Computed values

A-type Y2O3 [P-3m1], (0001) surface, 11.8 Å film | LDA | γ$_{surf}$: 1.12 J/m^2; vs experimental value: Y2O3 (cubic, Ia-3): mean surface energy = 1.66 J/m² (surface enthalpy)
monoclinic FeNi$_{4}$(100) [C2/m, no. 12], film thickness 10.8 Å | MACE-MPA-0 (machine-learned potential) | γ$_{surf}$: 2.65 J/m^2